With r²SCAN, we obtain for Au₃Rb₂Sn₂ in P2₁/c a states at the Fermi level of 0.32 per eV per atom. With r²SCAN, we obtain for SrMnFeAs2 in I-4m2 a resistivity times mean free path along worst axis of 808 ×10⁻¹⁶ Ω m². With r²SCAN, we obtain for Ga₃Rh₄V in P4/mmm an elastic constant (C11) of 324 GPa, an elastic constant (C12) of 123 GPa, an elastic constant (C13) of 182 GPa, an elastic constant (C33) of 265 GPa, an elastic constant (C44) of 101 GPa and an elastic constant (C66) of 67.0 GPa. Calculations on As₃Bi₂Sb in Pmmn with r²SCAN+rVV10 yield a mean Bader charge (Bi) of 0.66 e, a mean Bader charge (Sb) of 0.53 e and a mean Bader charge (As) of -0.62 e. Calculations on Mg₂O₈TeU in Cmmm with r²SCAN yield a hole mass (along c) of 1.3 m_e, a hole mass (along a) of 3.2 m_e and a hole mass (along b) of 3.7 m_e. With r²SCAN, we obtain for NbO₆Sr₂Zn in P2₁/c a states at the Fermi level per eV per atom of its element (Sr 4d) of 0.016, a states at the Fermi level per eV per atom of its element (Zn 3d) of 0.24, a states at the Fermi level per eV per atom of its element (Nb 4d) of 0.031 and a states at the Fermi level per eV per atom of its element (O 2p) of 0.43. Calculations on Al₂Br₂Cl₆Mn in C2/m with r²SCAN+U+rVV10 yield a bulk over shear modulus of 2.17, a longitudinal sound speed of 2.54 km/s, a transverse sound speed of 1.36 km/s, a mean sound speed of 1.51 km/s, a Debye temperature of 149 K and a minimum lattice thermal conductivity of 0.32 W/(m K). Calculations on C12H18N4NiO3 in P-1 with HSE06 yield a theoretical least direct gap of 3.23 eV and a theoretical band gap with spin-orbit coupling of 3.22 eV. With r²SCAN, we obtain for AlBaNi₂ in Pmmn a plasma frequency of 3.42 eV, a rms Fermi velocity of 4.81 ×10⁵ m/s, a resistivity times mean free path of 21.3 ×10⁻¹⁶ Ω m², a lowest plasma frequency of 1.51 eV, a highest plasma frequency of 4.49 eV and a resistivity times mean free path along best axis of 13.3 ×10⁻¹⁶ Ω m². With r²SCAN+rVV10, we obtain for C6H4N2O5 in P212121 a distance to the next valence band of 0.00 eV. With r²SCAN, we obtain for Ca3Al2Sn2 in Immm an interband ε2 (3 eV) of 15 and an interband ε2 (5 eV) of 5.7. Calculations on Ca2Pd4InGe3 in P-4m2 with r²SCAN yield an energy of formation of -0.70 eV per atom. With r²SCAN, we obtain for ScRuSn in Cmcm a permittivity at 633 nm (ε1) of 6.7 and a permittivity at 633 nm (ε2) of 21. With r²SCAN+U, we obtain for O₄V₂Zn in Cm a mean Bader charge (Zn) of 1.34 e, a mean Bader charge (V) of 1.94 e and a mean Bader charge (O) of -1.30 e. Calculations on Ba₃In₂Pd₄ in C2/m with r²SCAN yield a plasma frequency of 2.84 eV, a rms Fermi velocity of 4.42 ×10⁵ m/s, a resistivity times mean free path of 29.0 ×10⁻¹⁶ Ω m², a lowest plasma frequency of 2.12 eV, a highest plasma frequency of 3.21 eV and a resistivity times mean free path along best axis of 24.0 ×10⁻¹⁶ Ω m². Calculations on Al₂Hf₂Pd in P4/mbm with r²SCAN yield an interband ε2 (3 eV) of 14 and an interband ε2 (5 eV) of 7.2.